First-principles data

crystal; symmetry; system; method; remark; result
elementary step CH3CH2OH* → CH2CH2OH* + H* on Cl-covered Rh(111) with 6.0 preadsorbed Cl atoms per nm²; -; 1.01 nm² of surface per periodic cell; optB88-vdW//rev-vdW-DF2; "the same calculation in rev-vdW-DF2 missed its lab check on clean surfaces' barriers; any barrier to entering the layer is left out"; Ea,app (from the gas-phase reactant) -0.03 eV
Cu (111), bare; -; "reaction HfCp(NMe2)3 → C11H22HfN3* + H* (by C-H scission; HfCp(NMe2)3 = (cyclopentadienyl)tris(dimethylamido)hafnium) at a full inhibitor layer of acetic acid (bound by AcOH → C2H3O2* + ½ H2; 6.7 per nm²), cell footprint 1.48 nm²"; rev-vdW-DF2//r2SCAN+rVV10; "not checked against measurements; the inhibitors move aside, over an unknown barrier"; "ΔE‡ relative to the separated reactants 1.98 eV; activation energy from the adsorbed state 2.48 eV; transition-state energy difference between the inhibited and uninhibited surfaces (inhibited − uninhibited, each at its best site) 2.32 eV"
Y-doped ferroelectric orthorhombic ZrO2 (Pca2_1, 12.5% of cation sites) with charge-compensating vacancies on 3.12% of the O sites and the dopants successively filling adjacent cation planes perpendicular to the a axis; -; stress-free Zr28Y4O62 cell, monodomain, 1 = long axis, 3 = polarization direction with fluorite as the nonpolar reference; LDA; "not checked against measurements; the polar phase is strongly distorted"; "piezoelectric charge coefficient (d33) -1.3 pm/V; piezoelectric charge coefficient (d31) 0.6 pm/V; piezoelectric charge coefficient (d32) -1.6 pm/V; piezoelectric charge coefficient (d15) 1.4 pm/V; piezoelectric charge coefficient (d24) 13.2 pm/V; d33,f (clamped film, along c) -1.70 pm/V"
a-InGaZnO4 model prepared by cooling at 270 K/ps; -; "Ga atom (with a share of the trapped electrons; neighbours O at 1.84, 1.88 and 1.97 Å; nearest metal Zn at 2.52 Å; 1.47 Å from the defect) at an O vacancy (charge 0; the missing O was bonded to 1 Ga and 2 Zn; nearest metals Ga at 1.5 Å, Zn at 1.7 Å, Zn at 1.9 Å, Ga at 2.7 Å and Ga at 2.7 Å)"; HSE06 on r2SCAN geometries; "such values missed their lab check; a learned potential made the glass; includes a lasting rearrangement of the glass; the sign means little, as η is near 1"; "⁷¹Ga NMR quadrupolar coupling parameter C_Q -16.4 MHz; asymmetry ηQ of the quadrupole coupling tensor 0.91"
atomic Cl adsorbed on Al-terminated θ-CuAl2(001) precovered with 10.9 N per nm²; -; 1.46 nm² cell; optB88-vdW//rev-vdW-DF2; "the same calculation in rev-vdW-DF2 missed its lab check on clean surfaces; the surface itself rearranges; may include a further rebuilding of the surface"; "Ead (negative = bound) -3.96 eV; adsorption energy difference from the bare surface (positive if weaker) -0.02 eV"
InCl3 adsorbed on bare bixbyite In2O3(111); -; coverage 0.56 per nm², intact; r2SCAN+rVV10; "not checked against measurements; counts from the monomer, though the vapour can be largely dimers"; energy of adsorption, negative when adsorption is favorable -2.79 eV
iridium (Ir); Fm-3m, No. 225; freestanding 0.77 nm thick membrane with (100) surface orientation, made, 4 layers of atoms, upper face decorated with ordered oxygen adatoms at an areal density of 6.7 nm⁻²; PBEsol + non-self-consistent spin-orbit coupling on rescaled r2SCAN geometries; -; Fermi-level DOS normalized per conductor atom 1.21 states/(eV atom)
ZrO2 in the polar orthorhombic Pca2_1 structure with Ga replacing 3.12% and Sc replacing 3.12% of the cations, charge-balanced by vacancies on 1.56% of the O sites; -; stress-free, single Zr30GaScO63 special quasirandom structure, collective polarization reversal through the Pbcm intermediate with oxygen crossing the cation planes; LDA; "the same calculation in r2SCAN+rVV10 missed its lab check; real films switch at far lower fields"; "Ec (intrinsic, max. path slope, forward) 14.6 MV/cm; Ec (intrinsic, max. path slope, backward) 14.6 MV/cm"
rutile TiO2 with 1 Ti replaced by Al and 1 by Ta in a supercell of 8 formula units; -; coherent epitaxial (101) film on IrO2, most stable of the arrangements tested, P1 structure, in the ideal rutile frame; PBEsol on r2SCAN+rVV10 geometries; "not checked against measurements; for one orientation of the dopants"; "average Born effective charge of Ta along the a axis 7.28 e; average Ta Born charge Z* parallel to b 7.02 e; average dynamical effective charge of tantalum in the c direction 8.59 e; average Born effective charge of O along the a axis -3.00 e; average O Born charge Z* parallel to b -2.87 e; average dynamical effective charge of oxygen in the c direction -3.40 e"
monoclinic HfO2; P21/c; Nb on Hf's site, with the pure elements as reservoirs; r2SCAN with HSE06 band edges; not checked against measurements; "E_form (EF at midgap) 2.46 eV; lowest-formation-energy charge state at midgap 1 e"
the gas-phase reaction WF6 + cyclo[CH2SiH2CH2SiH2] → W(CH2SiH2CH2SiH2F)F5; -; "second reactant: a molecular model of a carbosilane ring of two Si; surface modeled: a low-k organosilicate"; r2SCAN-D4//ωB97X-D3(BJ); not checked against measurements; enthalpic barrier at 298 K from infinitely separated reactants along the singlet reaction path 144.3 kJ mol⁻¹
the aqueous equilibrium [Pt(H2O)4]²⁺ + C6H5N3 ⇌ [Pt(C6H5N3)(H2O)3]²⁺ + H2O; -; ligand, in any protonation state: benzotriazole; ωB97M-V/C-PCM//B3LYP-D4 with no outer waters; the same calculation in ωB97M-V/SMD missed its lab check; log K for binding at 25 °C 13.9
gas-phase dissociation GaMe2(NEt2) → GaMe(NEt2) + CH3; -; -; ωB97M-V//ωB97X-D3(BJ); not checked against measurements; bond dissociation energy D_0 3.31 eV
Ru (0001), bare; -; "HfCl4 adsorbed on a full inhibitor layer of butylphosphonic acid (bound by BuPO3H2 → PC4H10O3* + ½ H2; 5.7 per nm²), less one molecule per cell,, cell footprint 1.57 nm²"; r2SCAN+rVV10; "not checked against measurements; the reference layer relaxed to a lower form"; energy change on adsorption of the intact molecule (negative if bound) -0.34 eV
Zr–O bond cleavage in Zr(OH)3-OZr(OH)3 (a cluster model of ZrO2) by HF together with H3O⁺ in aqueous solution; -; 1 M pre-complexed etchant, +3 explicit H2O, new metal-ligand bond forms first; ωB97M-V/SMD//B3LYP-D4; "this method missed its lab check; the metal has fewer neighbors than in many solids, so may react far more easily than its film; the metal may hold too few waters; ωB97M-V's barriers on metals are below measured ones; forms with a further bridge, which can be much lower, were left out"; "gas-phase ΔEel part of the activation Gibbs energy at 25 °C 46.9 kJ mol⁻¹; solvation contribution to the Gibbs free energy of activation (implicit solvent, 25 °C) 12.0 kJ mol⁻¹; zero-point energy contribution to the Gibbs free energy of activation at 25 °C -6.2 kJ mol⁻¹; thermal enthalpy component of the free energy barrier at 25 °C 0.5 kJ mol⁻¹; -TΔS term in the Gibbs free energy barrier at 25 °C -3.3 kJ mol⁻¹"
the third transition state in the aqueous cleavage of the Si-O bond of Si(OH)3-OAl(OH)2(H2O) (a cluster model of a silicate of Al) by HF2⁻; -; "3 further explicit waters, etchant at 1 mol/L, associative path; at this point: Si-O breaks"; B3LYP-D4/C-PCM; -; "Si(central)–O(leaving) bond length 2.254 Å; abs(ν_imag) 126 1/cm"
Σ = 3 (22-1)/(001) asymmetrical tilt boundary about [1-10] in carbon with the diamond cubic structure; -; -; r2SCAN; "from thin grains and few k-points, so it can be tenths of an eV off; the two grains' band edges are offset, which narrows the gap; a lower structure may exist"; "energy of the highest occupied state relative to the bulk valence-band top -0.08 eV; lowest empty level relative to the bulk CBM -2.54 eV"
Sc/Ta co-substituted Pca2₁ HfO2 (Sc on 12.5% of cation sites, Ta on 12.5% of cation sites); -; zero stress, single Hf24Sc4Ta4O64 SQS, single domain, axis 1 ∥ long axis, axis 3 ∥ P (fluorite reference); PBEsol; not checked against measurements; "elastic stiffness coefficient c44 (Voigt notation) 88 GPa; elastic stiffness coefficient c55 (Voigt notation) 88 GPa; elastic stiffness coefficient c66 (Voigt notation) 129 GPa"
boron phosphide (BP); F-43m, No. 216; undissociated screw dislocation, Burgers vector 1/2⟨110⟩, line along ⟨110⟩, core structure: glide set, reconstructed with a double period, dipole array with cores 16 Å apart; r2SCAN; not checked against measurements; "dislocation core energy with the core cutoff radius set to b 0.814 eV/Å; total dislocation energy per unit length, core plus elastic 1.710 eV/Å; pre-logarithmic factor of the dislocation elastic energy 0.862 eV/Å; excess volume per unit length of dislocation line 2.3 Å³/Å"
gaseous ReF3; -; name: rhenium trifluoride; B2GP-PLYP-D3(BJ)//ωB97X-D3(BJ); -; electronic energy difference E(quintet) − E(triplet) 0.24 eV
quartz (silica); P3221, No. 154; Li_i defect, charge 0, spin 1/2, about C1 symmetry, nucleus: Li with 4 O at 1.82 to 2.03 Å and 1 Si at 2.58 Å, part of the defect, 2.68 Å from the atom with the most spin; PBEsol on HSE06 geometries; "this charge is never the stable one; its structure isn't quite that of the measured centre"; "isotropic HFCC of ⁷Li 4.26 MHz; ⁷Li dipolar hyperfine coupling T (A∥ = a_iso + 2T) 0.76 MHz; quadrupole coupling constant χ(⁷Li) -0.12 MHz; integrated spin magnetization in the atom's Voronoi volume 0.008 electrons"
the reaction Rh(CH2CHCH2)(CO)2(g) + Al(CH3)3(g) + 4/3 H2(g) → RhAl(s) + 11/9 CH3CHCH2(g) + 2 CO(g) + 7/3 CH4(g); -; -; ωB97M-V with measured sublimation enthalpies and rev-vdW-DF2's formation energy of the solid; this method missed its lab check; reaction enthalpy at 298 K -3.67 eV
elementary step CH3C(C)CH3* + O* → CH3C(C)CH2* + OH* on W(110); -; -; optB88-vdW//rev-vdW-DF2; the same calculation in rev-vdW-DF2 missed its lab check; Ea relative to separately adsorbed reactants 1.32 eV
the gas-phase dissociative electron attachment e⁻ + RuF(CO) → Ru(CO) + F⁻; -; -; ωB97M-V//ωB97X-D3(BJ); not checked against measurements; thermochemical threshold at 0 K 0.99 eV